Computed values

* HfN (#225), interstitial Ga (Ga_i): r2SCAN (remark: not checked against measurements; it pushes an atom of N off its site) dissolution energy of Ga, referenced to bulk Ga 8.43 eV
* NbAl3 (#139), Zr atom occupying an Al lattice site (Zr_Al), lowest-energy inequivalent site, rich limits bounded by the elemental phases or spontaneous vacancy formation, competing compounds not considered: PBEsol on r2SCAN geometries (remark: not checked against measurements) solution energy of Zr under Nb-rich conditions, relative to bulk Zr 0.31 eV, solution energy of Zr under Al-rich conditions, relative to bulk Zr 0.87 eV
* ZrSiO4 with an amorphous structure, one Kr atom, at the minimum-energy site of one simulation cell, centre 2.41 Å from the closest atom of the guest-free glass, closest contact Kr···O = 2.69 Å: rev-vdW-DF2 on r2SCAN+rVV10 geometries (remark: not checked against measurements; a learned potential made the glass) solution energy (relative to the free gas, negative if bound) 0.98 eV
* NbSi2 (P6222), interstitial Ru: optB86b-vdW on r2SCAN geometries (remark: not checked against measurements) dissolution energy of Ru, referenced to bulk Ru 2.43 eV